When rhombohedral K<sub>2</sub>LaInI<sub>6</sub> (R3) is calculated with r2SCAN+rVV10, the energy above the convex hull is 74 meV per atom, the E<sub>coh</sub> is 3.18 eV/atom, the calculated density is 3.84 g/cm3 and the energy of formation including the spin-orbit interaction is -1.418 eV/atom.